crystal & symmetry & functional & result & experiment \\
\hline
rhombohedral HfRh$_{4}$Sc$_{3}$ & #166 & DFT-r2SCAN & wavelength of the reflectance dip 420 nm; reflectivity at the dip 30 % & - \\
monoclinic Cl$_{6}$Cs$_{2}$RbTb & #14 & r2SCAN+rVV10 & electron effective mass at 4° from the normal to the ab plane 2.3 m_e; electron effective mass along b 3.2 m_e; conduction-band effective mass at 4° from the a axis 4.7 m_e & - \\
monoclinic Ba$_{2}$GaLiO$_{4}$ & #11 & r2SCAN shifted to the HSE06 gap & long-wavelength index of refraction 1.86; ε$_{inf}$ 3.45; refractive index at 589 nm 1.89; birefringence in the long-wavelength limit 0.057; double refraction for 589 nm light 0.062; ν$_{d}$ 40 & - \\
tetragonal P$_{4}$SY$_{5}$ & #87 & DFT-r2SCAN & avg. Bader charge (Y) 1.85 e; avg. Bader charge (P) -1.93 e; avg. Bader charge (S) -1.53 e & - \\
triclinic GaIn$_{3}$Sn$_{3}$ & #2 & DFT-r2SCAN & DOS at the Fermi level 0.47 per eV per atom & - \\
monoclinic Al$_{2}$La$_{8}$Pd & #12 & DFT-r2SCAN & formation energy per atom -0.32 eV/atom & - \\
monoclinic Er$_{2}$Rb$_{2}$S$_{6}$Zr & #12 & r2SCAN+rVV10 & cell volume per atom 27.5 Å3/atom & - \\
orthorhombic BaCa$_{2}$MoN$_{4}$ & #61 & DFT-r2SCAN & elastic stiffness C44 42.9 GPa; elastic stiffness C55 34.7 GPa; elastic stiffness C66 25.6 GPa & - \\
orthorhombic CuNi$_{2}$Ti$_{3}$ & #65 & DFT-r2SCAN & theoretical density 6.54 g cm⁻³ & - \\
tetragonal cadmium diarsenide & #98 & DFT-HSE06 & calculated band gap E$_{g}$ 0.93 eV & band gap = 1.0 eV (298 K) \\
Y2AgAu & P4/mmm & DFT-r2SCAN & calculated electronic band gap E$_{g}$ with SOC included 0.00 eV & - \\
trigonal MnNiSe$_{2}$ & #164 & DFT-HSE06 & calculated minimum direct band gap 1.70 eV & - \\
orthorhombic Cl$_{5}$Cs$_{2}$Pu & #62 & r2SCAN+U & mean Cs Bader volume 40.3 Å^3; mean Pu Bader volume 20.3 Å^3; mean Cl Bader volume 35.8 Å^3 & - \\
Pd3PtIn2Te6 & P-3m1 & r2SCAN+rVV10 & N(E$_{F}$) including spin-orbit coupling 0.33 per eV per atom & - \\
Y2CuGa & P4/mmm & DFT-r2SCAN & DOS at the Fermi level 0.71 per eV per atom & - \\
monoclinic C$_{8}$H$_{12}$O$_{2}$ & #4 & r2SCAN+rVV10 & electron effective mass for density of states calculations 12 m_e; effective density of states in the conduction band at room temperature 9.9e+20 per cm³; energy difference between the first and second conduction bands 0.00 eV; valence-band hole effective mass 5.2 m_e; DOS effective mass m*$_{DOS}$ (holes) 16 m_e; effective density of states at the valence band edge at room temperature 1.7e+21 per cm³ & - \\
orthorhombic Ca$_{2}$Rh$_{2}$Sn & #71 & DFT-r2SCAN & compression modulus 80 GPa & - \\
triclinic C$_{8}$H$_{17}$NO$_{8}$ & #2 & r2SCAN+rVV10 shifted to the HSE06 gap & long-wavelength index of refraction 1.56; ε$_{inf}$ 2.44; refractive index at 589 nm 1.57; birefringence in the long-wavelength limit 0.040; double refraction for 589 nm light 0.042; ν$_{d}$ 70 & - \\
BaCa3Zn2 & P4mm & DFT-r2SCAN & shortest Ca–Zn bond length 3.12 angstrom; shortest Ba–Zn bond length 3.46 angstrom & - \\
tetragonal Ag$_{2}$CuS$_{4}$Si & #82 & DFT-r2SCAN & avg. Bader charge (Ag) 0.48 e; avg. Bader charge (Cu) 0.64 e; avg. Bader charge (Si) 2.66 e; avg. Bader charge (S) -1.07 e & - \\
tetragonal Fe$_{3}$Ni$_{12}$W & #123 & DFT-r2SCAN & maximum spin moment within an atomic sphere 3.24 Bohr magnetons & - \\
triclinic Bi$_{2}$FeMnO$_{6}$ & #1 & DFT-r2SCAN & mean combined spin moment of each Mn atom and the polarization it induces 3.88 Bohr magnetons; mean combined spin moment of each Fe atom and the polarization it induces 4.76 Bohr magnetons & - \\
tetragonal CGaScTi$_{2}$ & #123 & DFT-r2SCAN & bare plasma frequency ω$_{pl}$ 3.40 eV; RMS Fermi velocity 3.47 ×10⁵ m/s; electrical resistivity times electron MFP 14.9 ×10⁻¹⁶ Ω m²; ω$_{p}$,min 3.31 eV; ω$_{p}$,max 3.57 eV; resistivity–mean free path product along the best axis 14.1 ×10⁻¹⁶ Ω m² & - \\
monoclinic C$_{10}$H$_{18}$P$_{2}$Pb & #15 & r2SCAN+rVV10 & mean Pb Bader volume 32.6 Å^3; mean C Bader volume 9.4 Å^3; mean P Bader volume 22.8 Å^3; mean H Bader volume 6.9 Å^3 & - \\
tetragonal CrMn$_{3}$V$_{2}$ & #123 & DFT-r2SCAN & reflectivity at 450 nm 44 %; reflectivity at 550 nm 46 %; reflectivity at 633 nm 54 %; reflectivity at 650 nm 54 % & - \\
tetragonal CLa$_{5}$S$_{4}$ & #87 & DFT-r2SCAN & formation energy per atom -2.00 eV/atom & - \\
trigonal Cu$_{3}$Ni$_{4}$Ti$_{2}$ & #164 & DFT-r2SCAN & N_3d(E$_{F}$) of Ti in states/(eV·Ti atom) 0.72; N_3d(E$_{F}$) of Ni in states/(eV·Ni atom) 0.36; N_3d(E$_{F}$) of Cu in states/(eV·Cu atom) 0.086 & - \\
YRhBi & P-62m & DFT-r2SCAN & average imaginary part of the interband relative permittivity (800–2500 nm) 25 & - \\
tetragonal GaY$_{2}$Zn & #123 & DFT-r2SCAN & avg. Bader charge (Y) 1.47 e; avg. Bader charge (Zn) -1.37 e; avg. Bader charge (Ga) -1.56 e & - \\
orthorhombic ClHHgO$_{4}$ & #57 & r2SCAN+rVV10 & mean Hg Bader volume 19.7 Å^3; mean H Bader volume 1.6 Å^3; mean Cl Bader volume 11.5 Å^3; mean O Bader volume 15.2 Å^3 & - \\
orthorhombic Al$_{3}$CoZr & #62 & DFT-r2SCAN & net spin moment 0.00 μ_B/atom & - \\
rhombohedral CrMg$_{2}$S$_{8}$Y$_{3}$ & #166 & DFT-r2SCAN & avg. Bader charge (Y) 2.04 e; avg. Bader charge (Mg) 1.69 e; avg. Bader charge (Cr) 1.46 e; avg. Bader charge (S) -1.37 e & - \\